{"formula": "a-InGaZnO4 at a low density of 5.24 g/cm³", "case": "metal with a share of the trapped electrons at interstitial H (charge -1; with two electrons trapped on metals)", "xc": "HSE06 on r2SCAN geometries", "remark": "such values missed their lab check; a learned potential made the glass; most sites include a lasting rearrangement of the glass; most sites are probably less stable than at charge +1", "magnitude of the ⁷¹Ga quadrupole coupling constant C_Q, averaged over 11 sites where the metal is Ga [MHz]": 23.3, "min abs(C_Q) of ⁷¹Ga for 11 sites with Ga as that atom [MHz]": 12.5, "maximum absolute ⁷¹Ga quadrupolar coupling constant C_Q among 11 sites where that atom is Ga [MHz]": 36.4, "standard deviation (1σ) of the magnitude of the ⁷¹Ga quadrupolar coupling constant C_Q over 11 sites where that atom is Ga [MHz]": 8.5}
{"formula": "amorphous 3:2:1 indium-gallium-zinc oxide", "case": "metal with a share of the trapped electrons at an O vacancy (charge 0)", "xc": "HSE06 on r2SCAN geometries", "remark": "such values missed their lab check; a learned potential made the glass; some sites aren't minima in HSE06; some sites include a lasting rearrangement of the glass", "magnitude of the ⁷¹Ga quadrupole coupling constant C_Q, averaged over 19 sites where the metal is Ga [MHz]": 19.1, "min abs(C_Q) of ⁷¹Ga for 19 sites with Ga as that atom [MHz]": 13.0, "maximum absolute ⁷¹Ga quadrupolar coupling constant C_Q among 19 sites where that atom is Ga [MHz]": 31.3, "standard deviation (1σ) of the magnitude of the ⁷¹Ga quadrupolar coupling constant C_Q over 19 sites where that atom is Ga [MHz]": 4.5}
{"formula": "amorphous GaZnO_x (Ga/Zn = 5/1)", "case": "metal atom (of those within 4 Å) whose 1s level changes most at interstitial H (charge +1)", "xc": "r²SCAN", "remark": "such values missed their lab check; a learned potential made the glass; some sites include a lasting rearrangement of the glass", "⁷¹Ga mean absolute C_Q over 5 sites bonded to 5 O [MHz]": 17.5}
{"formula": "amorphous InGaO_x (In/Ga = 1/2)", "case": "metal with a share of the trapped electrons at an O vacancy (charge 0)", "xc": "LAK on r2SCAN geometries", "remark": "such values missed their lab check; a learned potential made the glass; some sites may ionize in a larger cell; some sites include a lasting rearrangement of the glass", "magnitude of the ⁷¹Ga quadrupole coupling constant C_Q, averaged over 38 sites where the metal is Ga [MHz]": 21.6, "min abs(C_Q) of ⁷¹Ga for 38 sites with Ga as that atom [MHz]": 6.6, "maximum absolute ⁷¹Ga quadrupolar coupling constant C_Q among 38 sites where that atom is Ga [MHz]": 36.7, "standard deviation (1σ) of the magnitude of the ⁷¹Ga quadrupolar coupling constant C_Q over 38 sites where that atom is Ga [MHz]": 7.5, "⁷¹Ga mean absolute C_Q over 32 sites bonded to 3 O [MHz]": 22.8, "⁷¹Ga mean absolute C_Q over 6 sites bonded to 4 O [MHz]": 15.5}
{"formula": "amorphous InGaO_x (In/Ga = 2/1)", "case": "nearest metal to an H on metal at an O vacancy holding two H (charge +2)", "xc": "r²SCAN", "remark": "such values missed their lab check; a learned potential made the glass; some sites include a lasting rearrangement of the glass", "magnitude of the ⁷¹Ga quadrupole coupling constant C_Q, averaged over 5 sites where the metal is Ga [MHz]": 19.4, "min abs(C_Q) of ⁷¹Ga for 5 sites with Ga as that atom [MHz]": 13.2, "maximum absolute ⁷¹Ga quadrupolar coupling constant C_Q among 5 sites where that atom is Ga [MHz]": 23.4, "standard deviation (1σ) of the magnitude of the ⁷¹Ga quadrupolar coupling constant C_Q over 5 sites where that atom is Ga [MHz]": 4.2}